Formula & Space group & System & Theory & Remark & Result \\
\hline
IrFeZn6 & Pmm2 & - & hybrid DFT (HSE06) & not the ground state & electronic DOS in a window of about ±0.2 eV centered on the Fermi energy 0.273 states/eV per atom; spin polarisation in the vicinity of the Fermi level -17.05 %; maximum local spin moment 2.980 Bohr magnetons \\
NiCu5 & Cmmm & at 5 GPa & PBEsol+SOC & - & electronic DOS in a window of about ±0.2 eV centered on the Fermi energy 0.374 states/eV per atom \\
CrNiCo4Al2 & R-3m & - & optB88-vdW & - & electronic DOS in a window of about ±0.2 eV centered on the Fermi energy 0.971 states/eV per atom; spin polarisation in the vicinity of the Fermi level 36.26 %; maximum local spin moment 1.553 Bohr magnetons \\
CoSn4 & P4/nbm & +0.5% biaxial strain in the (001) plane & HISS & - & electronic DOS in a window of about ±0.2 eV centered on the Fermi energy 0.285 states/eV per atom; energy difference ΔE with respect to the unstrained lattice 1.586 meV atom⁻¹; average in-plane normal stress (+ tensile, − compressive) 1.388 GPa \\
Zr6PdGa & Pm-3 & - & AM05 & - & electronic DOS in a window of about ±0.2 eV centered on the Fermi energy 1.147 states/eV per atom \\
MnNi6Al & P4/mmm & on the lattice of MnNi6In & DFT-PBEsol & - & electronic DOS in a window of about ±0.2 eV centered on the Fermi energy 0.931 states/eV per atom; spin polarisation in the vicinity of the Fermi level -25.37 %; maximum local spin moment 3.215 Bohr magnetons \\
Nb3Ru4In & R-3m & +1.5% biaxial strain in the (0001) plane, other dimensions held & hybrid DFT (HSE06) & - & electronic DOS in a window of about ±0.2 eV centered on the Fermi energy 0.743 states/eV per atom; energy difference ΔE with respect to the unstrained lattice 12.23 meV atom⁻¹; average in-plane normal stress (+ tensile, − compressive) 7.748 GPa \\
La2Pt2Pd2P3 & I-4m2 & - & r²SCAN+SOC & - & electronic DOS in a window of about ±0.2 eV centered on the Fermi energy 0.230 states/eV per atom \\